First-principles data

At the GLLB-SC level, orthorhombic CsO2Cl [Cmcm] shows a calculated minimum direct band gap of 5.247 eV.

At the r²SCAN level, EuHgPb [P63mc] shows a net spin moment of 2.3 μB/atom.

According to r²SCAN, cubic BaCaSnBiO6 [F-43m] (at 12 GPa) has an average volume per atom of 14 Å³/atom.

According to HSE06, trigonal AgNa2Cl3 [P-3m1] has an average volume per atom of 22 Å³/atom.

According to TASK, rhombohedral Rb2InBiI6 [R3] has an electron effective mass m* of 0.33 mₑ.

At the GFN1-xTB (tight binding) level, Ti5C2N3 [Immm] (+3% biaxial strain in the (001) plane) shows an average volume per atom of 10 Å³/atom.

According to r²SCAN, monoclinic SrNi2In2 [C2/m] has a B_0 of 61 GPa.

At the r²SCAN level, rhombohedral Mg2AlBiO6 [R3] (+0.8% biaxial strain in the (0001) plane) shows a strain energy E_s of 1.245 meV/atom and a ⟨σ_∥⟩ (tension positive) of 2.886 GPa.